Calculated properties

an O vacancy with added H and OH near the interface of SiO2 on Si0.5Ge0.5(001) strained to Si (at a depth of 0.3 Å in the Si0.5Ge0.5 from interface 1) was studied in DFT (r2SCAN) (remark: one site in one model; shallow levels aren't counted; a lower structure may be missing), where its stable charge state for E_F from E_V to E_C in Si0.5Ge0.5 equals 0.00 e.
an isolated system of one neutral tantalum atom and one neutral lead atom (lowest state found, impact parameter b = 0, vs. E_cm) was studied in scalar-relativistic LDA (remark: not checked against measurements), where its r_min(E = 300 eV) equals 1.026 Å, its r_min(E = 1000 eV) equals 0.781 Å and its r_min(E = 3000 eV) equals 0.590 Å.
Within harmonic transition-state theory on RPBE//rev-vdW-DF2, the reaction Ti(N(CH3)2)2Cl2* → Ti(N(CH3)2)2Cl* + Cl* on Si-terminated C54-TiSi2(111) precovered with 13.9 H per nm² (surface cell area 1.36 nm²) (remark: the surface itself rearranges; may include a further rebuilding of the surface; may be too fast, as any rise to the separated fragments isn't counted; the reactant is unbound in this method, so this means little) is found to have a base-10 logarithm of the forward reaction rate constant in s⁻¹ at 200 °C of -2.6, a base-10 logarithm of the forward reaction rate constant in s⁻¹ at 300 °C of -0.1 and a base-10 logarithm of the forward reaction rate constant in s⁻¹ at 400 °C of 1.7.
the rupture of the Ge–H bond in GeH3-H by hydrolysis in aqueous medium with NH3 as promoter (explicit solvation by 3 extra waters, 1 molar etchant, direct channel, not via an adduct) was studied in DLPNO-CCSD(T)/CBS//B3LYP-D4 plus ωB97M-V/SMD solvation (remark: this method missed its lab check; ωB97M-V's barriers for Ge and SiGe are far above those from measured etch rates), where its ΔG‡ at 25 °C (maximum rise in G from the reactants or any prior minimum) equals 165.1 kJ mol⁻¹ and its base-10 logarithm of the per-bond Eyring rate in s⁻¹ at 25 °C and an etchant concentration of 1 mol L⁻¹ equals -16.1.
The etch step *RuF4 + *F → RuF5(g) (the Ru is an adatom, and takes F from the terrace) on Ru(10-10) with 4.4 F per nm² on its terrace (0.92 nm² cell) was studied in r2SCAN+rVV10 (remark: its electronic state is in doubt; other bonds change too; r2SCAN+rVV10's magnetism here may be an artefact), where its ΔE_ZPE for the activation barrier equals -0.02 eV.
Within one-shot HSE06 on r2SCAN+rVV10 orbitals and geometries, an unsupported (111) nanosheet comprising 5 cationic layers of c-HfO2 (Fm-3m) (F substituted for O at 2 F per O, 2 O replaced per 44 Å² on each face) (remark: not checked against measurements; the film left that phase as it relaxed, and what it became depends on the search; the k-mesh can miss a band edge) is found to have an average ionization potential of the two surfaces of 10.21 eV, an electron affinity referenced to the mean vacuum level of the two surfaces of 3.52 eV and a calculated E_g (counting any surface states) of 6.69 eV.
Within TASK, V_As near the Al2O3/InAs(001) interface (In-terminated InAs) (2.0 Å into InAs from interface 1 (cation-terminated top (001) face of InAs, in contact with Al2O3)) (remark: one site in one model; a metastable level in HSE06; includes a wider rearrangement of the stack; the defect moves or rebonds away from this site; the same calculation in HSE06 missed its lab check) is found to have a thermodynamic charge transition level ε(+3/+2) referenced to the InAs valence band maximum of 0.27 eV.
Within hybrid DFT (HSE06), the Li_{Ga}-Fe_{Ga} complex in α-GaN (charge -2, spin 5/2, about Cs symmetry, nucleus: N with 3 Ga at 1.93 to 1.94 Å and 1 Fe at 2.02 Å, 2.02 Å from the atom with the most spin) is found to have an isotropic ¹⁴N hfcc of 6.07 MHz, a nitrogen-14 anisotropic hyperfine parameter (A∥ − a)/2 of 1.02 MHz, a ¹⁴N nuclear quadrupole coupling constant of -0.85 MHz, an EFG asymmetry (V_xx − V_yy)/V_zz of 0.16, a Voronoi atomic spin population ρ of 0.139 electrons and a PAW-sphere s spin population of the atom of 0.011 electrons.
An O atom (neighbours Ga at 1.89 Å (which has 5 O), Zn at 2.07 Å (3 O), Zn at 2.07 Å (4 O), Zn at 2.12 Å (5 O), Zn at 2.32 Å (4 O); 3.16 Å from the defect) at an O vacancy (charge 0; the missing O was bonded to 1 Ga and 3 Zn; nearest metals Zn at 1.2 Å, Ga at 1.9 Å, Zn at 2.3 Å, Zn at 2.6 Å and Zn at 3.6 Å) in a-InGaZnO (In:Ga:Zn = 2:1:2) was studied in HSE06 on r2SCAN geometries (remark: such values missed their lab check; a learned potential made the glass), where its ¹⁷O NMR quadrupolar coupling parameter C_Q equals -3.03 MHz and its electric-field-gradient (EFG) asymmetry η equals 0.68.
The F_{O} defect in N2OSi2 (Cmc21, orthorhombic) (M_tot = 0 μ_B at q = +1, M_tot = 1 μ_B at q = 0) was studied in DFT (r2SCAN) (remark: one charge is never the lowest (negative U); from an extrapolated curve; such values missed their lab check), where its structural relaxation energy of the q = 0 state from the atomic positions of the q = +1 state equals 3.13 eV.
a regular As-As bond with added O near the interface of Al2O3 on As-terminated In0.5Ga0.5As(001) (1.2 Å into the In0.5Ga0.5As from interface 1, the upper As-terminated (001) face of In0.5Ga0.5As against Al2O3) was studied in TASK (remark: one site in one model; one charge is only metastable; the passivant doesn't stay bonded at the defect; the defect moves or rebonds away from this site; a nearby site is lower; a lower state of another sort isn't counted; includes a wider rearrangement of the stack; the same calculation in HSE06 missed its lab check), where its thermodynamic charge transition level ε(-1/-2) referenced to the In0.5Ga0.5As valence band maximum equals -0.89 eV.
The V_{As}-Ga_{As} complex in zincblende AsGa (total magnetic moment 0 μB for q = +1 and 1 μB for q = 0, metastable configuration at q = 0) was studied in DD-r2SCAN (remark: such values missed their lab check), where its structural relaxation energy of the q = +1 state from the atomic positions of the q = 0 state equals 0.29 eV, its electron–phonon coupling strength (Huang–Rhys factor) in charge state +1, from the geometry of charge state 0 equals 29, its effective phonon frequency ħΩ for charge state +1 in the +1/0 configuration coordinate diagram equals 10 meV, its structural relaxation energy of the q = 0 state from the atomic positions of the q = +1 state equals 0.74 eV, its electron–phonon coupling strength (Huang–Rhys factor) in charge state 0, from the geometry of charge state +1 equals 44 and its effective phonon frequency ħΩ for charge state 0 in the +1/0 configuration coordinate diagram equals 17 meV.
Within DFT (r2SCAN), the Si_{B}-C_{B} complex in BN (F-43m, cubic) (charge 0, Cs symmetry, atom: the defect's C, with 3 N and 1 Si as neighbours) is found to have an Einstein wavenumber ν̃_E in the stiffest direction with the remaining atoms held fixed of 982 cm⁻¹, a middle principal Einstein frequency of the atom with the rest of the lattice held fixed of 973 cm⁻¹ and a lowest vibrational wavenumber from the single-atom partial Hessian (all other atoms frozen) of 792 cm⁻¹.
Within r2SCAN on HSE06 geometries, the Au_{Si} defect in 4H-CSi (4H polytype, charge -1, spin 1, on the hexagonal site of Si, about Cs symmetry, nucleus: Au with 4 C at 2.13 to 2.14 Å, part of the defect and with the most spin) (remark: transition-metal guests' couplings missed their lab check; the ground state is unsure; the orbital term is left out, and may be large) is found to have an isotropic hyperfine parameter a for ¹⁹⁷Au of -61.7 MHz and a ¹⁹⁷Au hyperfine anisotropy parameter (A_∥ − a_iso)/2 of -10.9 MHz.
Within LAK ΔSCF on r2SCAN geometries, a hydroxyl's O at interstitial H (charge +1) in amorphous In-Zn oxide (In:Zn = 1:1) (remark: a learned potential made the glass; without the cell's charged background, about 0.2 eV higher per unit of positive charge; some sites aren't minima in HSE06; some sites include a lasting rearrangement of the glass) is found to have a mean O 1s core-level binding-energy shift over the 4 sites bonded to 3 Zn (relative to the O mean in the defect-free film) of 1.50 eV.
a polar Pca2_1 HfO2(001) slab between the (110) faces of two molybdenum electrodes shorted together (8 cation planes thick, bcc Mo strained to fit the film, abrupt single-domain model, polarization counted from cubic fluorite, with 1/2 O removed for each outermost cation at its top interface, at the top electrode) was studied in TASK on r2SCAN+rVV10 geometries (remark: the same calculation in r2SCAN+rVV10 missed its lab check; includes any change in the interface's bonding), where its electron barrier change ΔΦ_n upon polarization switching (away from the electrode minus toward it) equals 0.83 eV.
Within DFT (r2SCAN), HfO2 (Pca2₁) doped with Ce at 6.25% of the cation sublattice (lattice-matched to the polar phase's (001) plane under +1% biaxial strain, own minimum-energy orientation, cation disorder from a single Hf30Ce2O64 SQS) (remark: not checked against measurements) is found to have a minimum pseudocubic lattice parameter of 5.034 Å, an intermediate pseudocubic lattice parameter of 5.109 Å and a pseudocubic long-axis length of 5.321 Å.
C on Al's site next to F on O's site in α-Al2O3 (R-3c) (charge +3, spin 1/2, about C1 symmetry, nucleus: O with 3 Al at 1.80 to 1.85 Å, 2.65 Å from the atom with the most spin) was studied in hybrid DFT (HSE06), where its oxygen-17 hyperfine interaction tensor eigenvalue closest to zero equals -1.14 MHz, its intermediate-magnitude principal value of the ¹⁷O hyperfine tensor equals -1.24 MHz, its ¹⁷O A-tensor eigenvalue of largest magnitude equals -16.5 MHz and its A_iso^core(¹⁷O) equals 3.94 MHz.
the gas-phase abstraction Pt(CH3)2(cod) + F → Pt(CH2)(CH3)(cod) + HF (cod: 1,5-cyclooctadiene) was studied in ωB97M-V//ωB97X-D3(BJ) (remark: this method missed its lab check on transition metals' reaction enthalpies), where its 298 K reaction enthalpy equals -155.7 kJ mol⁻¹, its reaction Gibbs energy Δ_rG at 100 °C and 1 bar equals -164.2 kJ mol⁻¹, its reaction Gibbs energy Δ_rG at 200 °C and 1 bar equals -166.7 kJ mol⁻¹, its reaction Gibbs energy Δ_rG at 300 °C and 1 bar equals -169.3 kJ mol⁻¹ and its reaction Gibbs energy Δ_rG at 400 °C and 1 bar equals -172.0 kJ mol⁻¹.
Within PBEsol on HSE06 geometries, the Hg_{C} defect in cubic diamond (C) (q = +1, S = 3/2, approximately T_d symmetry) is found to have a total carbon spin population of 2.61 electrons and a total mercury spin population of 0.39 electrons.
Within transition-state theory with Eckart tunneling on CCSD(T)//ωB97X-D3(BJ), the reaction of Nb(CH3)3Cl2 with HI to form Nb(CH3)2Cl2I and CH4 in the gas phase (remark: the same calculation in ωB97M-V missed its lab check on rates; its basis overbinds saddles with such heavy atoms, so the barrier is probably too low) is found to have a log₁₀ of the rate coefficient in cm³ molecule⁻¹ s⁻¹ at 100 °C in the high-pressure limit of -18.3, a log₁₀ of the rate coefficient in cm³ molecule⁻¹ s⁻¹ at 200 °C in the high-pressure limit of -17.3, a log₁₀ of the rate coefficient in cm³ molecule⁻¹ s⁻¹ at 300 °C in the high-pressure limit of -16.6 and a log₁₀ of the rate coefficient in cm³ molecule⁻¹ s⁻¹ at 400 °C in the high-pressure limit of -16.1.
the bond-scission step acac(ad) → CH3C(O)CHC(CH2)O(ad) + H(ad) on the Rh(100) facet (acac: acetylacetonate) was studied in rev-vdW-DF2 (remark: not checked against measurements), where its surface reaction energy ΔE, each adsorbate in its own cell equals -0.43 eV.
Ti incorporated on the Si sublattice where Si-terminated CoSi2(111) meets Ru(0001) in a coincidence lattice (solute coverage 1 atom per 0.86 nm², 7:13 coincidence cell, 5.2° rotation, Ru strained 2% and 2%) was studied in DFT (r2SCAN) (remark: this method missed its lab check; an idealized interface, with no sites tried inside the Ru; the conductor would break within itself first), where its Rice-Wang embrittlement energy per solute atom, signed negative for embrittlers and positive for cohesion enhancers, solute ending up on the CoSi2 fracture surface equals 0.22 eV and its ΔW_sep (solute on the CoSi2 fracture surface) equals 0.04 J/m².
an intact Si–Si bond near the interface between SiO2 and relaxed Si0.25Ge0.75(001) (0.7 Å into the Si0.25Ge0.75 from interface 2, at a site bonded to 2 Ge + 1 O + 1 Si, Fermi level at the VBM of Si0.25Ge0.75) was studied in HISS (remark: one site in one model; not checked against measurements), where its formation energy for charge 0 with the neutral as-built site as zero equals 0.00 eV.